DFT results

Within r²SCAN, SiCaON glass (31.7 at.% Si, 10 at.% Ca, 28 at.% O and 30.3 at.% N) (remark: a learned potential made the glass) is found to have a zero-frequency dielectric constant of 9.91.

Within r²SCAN, Se-Si-Ge-Sb glass (24 at.% Si, 15 at.% Ge and 10 at.% Sb, balance Se) (remark: a learned potential made the glass) is found to have a zero-frequency dielectric constant of 10.9.

tantalum hafnium silicon strontium oxide glass (Hf/(Ta+Hf+Si+Sr) = 0.19, Si/(Ta+Hf+Si+Sr) = 0.16, Sr/(Ta+Hf+Si+Sr) = 0.14) was studied in r²SCAN (remark: a learned potential made the glass), where its zero-frequency dielectric constant equals 13.9.

Within r²SCAN, SiBAlON glass (25.4 at.% Si, 11.3 at.% B, 3.6 at.% Al, 32.2 at.% O and 27.4 at.% N) (remark: a learned potential made the glass) is found to have a zero-frequency dielectric constant of 5.98.

Within r²SCAN, SiZrBON glass (28.3 at.% Si, 5.6 at.% Zr, 3.4 at.% B, 42.7 at.% O and 20.1 at.% N) (remark: a learned potential made the glass) is found to have a zero-frequency dielectric constant of 7.17.

Within r²SCAN, hafnium scandium oxide glass (Sc/(Hf+Sc) = 0.29) (remark: a learned potential made the glass) is found to have a zero-frequency dielectric constant of 21.2.

Within r²SCAN, ITZO glass (Sn:Zn:In = 56:37:7) (remark: a learned potential made the glass) is found to have a zero-frequency dielectric constant of 15.6.

Within r²SCAN, amorphous Si66Mg19P15 oxide (remark: a learned potential made the glass) is found to have a zero-frequency dielectric constant of 4.52.

Within r²SCAN, silicon lithium oxide glass (Si0.76Li0.24O1.64) (remark: a learned potential made the glass) is found to have a zero-frequency dielectric constant of 4.99.

tantalum titanium aluminum oxide glass (Ti/(Ta+Ti+Al) = 0.29, Al/(Ta+Ti+Al) = 0.21) was studied in r²SCAN (remark: a learned potential made the glass), where its zero-frequency dielectric constant equals 18.7.

amorphous Hf67Si27Zr6 oxide was studied in r²SCAN (remark: a learned potential made the glass), where its zero-frequency dielectric constant equals 13.4.

Within r²SCAN, hafnium zirconium barium oxide glass (Zr/(Hf+Zr+Ba) = 0.16, Ba/(Hf+Zr+Ba) = 0.11) (remark: a learned potential made the glass) is found to have a zero-frequency dielectric constant of 20.2.